First-principles data

MACE-MPA-0+D3(BJ) (machine-learned potential) run on SiSn (space group Cm), +2% biaxial strain in the (001) plane finished: V/N = 26.9 A^3/atom
MACE-MPA-0 (machine-learned potential) run on Ti3ZnLa2O10 (space group No. 119) finished: V/N = 12.6 A^3/atom
PBEsol run on Sr2Zn3As2O2 (space group I4/mmm) finished: V/N = 17.1 A^3/atom
Stillinger-Weber (force field) run on Hg2SeTe (space group R3m), -2% uniaxial strain along [0001] finished: V/N = 30.6 A^3/atom
LDA run on NaZnHCl2 (space group Pmmm) finished: V/N = 16.1 A^3/atom
rev-vdW-DF2 run on MoCuP2S6 (space group No. 5) finished: V/N = 19.4 A^3/atom
PBEsol run on Sn2HfSiO8 (space group No. 65), +3% (001) biaxial strain finished: V/N = 11.6 A^3/atom
rigid-ion Morse (force field) run on ordered BaZr0.5Ti0.5O3 (space group No. 225), uniaxially strained by +1% along [001] finished: V/N = 13.8 A^3/atom
PBEsol run on Ge5HfN8 (space group R-3m) finished: V/N = 10.6 A^3/atom
LDA run on SnCuO2 (space group No. 129) finished: V/N = 13.6 A^3/atom
PBE run on zinc-blende aluminum phosphide (space group No. 216) finished: V/N = 20.9 A^3/atom
PBE run on Ga2NTe (space group No. 166) finished: V/N = 17.7 A^3/atom